With HSE06 hybrid DFT, we obtain for Ta₂Ti₃VC₃ (P3m1) a calculated energy band gap of 0.00 eV.
Calculations on HgP₂ (Pna2₁) (-1.5% uniaxial strain along [001]) with DFT (PBEsol) (remark: without LO-TO splitting) yield an ω_max(Γ) of 460 cm-1.
With non-SCC DFTB (tight binding), we obtain for SiO2 (I-42d) (+3% uniaxial strain along [110]) an energy relative to the unstrained structure of 1.945 meV/atom and a uniaxial stress σ (positive in tension) of 1.492 GPa.
Calculations on In₂Sc₂AlN₅ (R3m) with PET-OMat-S (machine-learned potential) yield a Hill shear modulus of 111.9 GPa, a Hill-averaged Young's modulus of 279.9 GPa, a single-crystal elastic constant C11 of 354.4 GPa, a single-crystal elastic constant C12 of 123.2 GPa, a single-crystal elastic constant C13 of 84.92 GPa and a single-crystal elastic constant C33 of 389.3 GPa.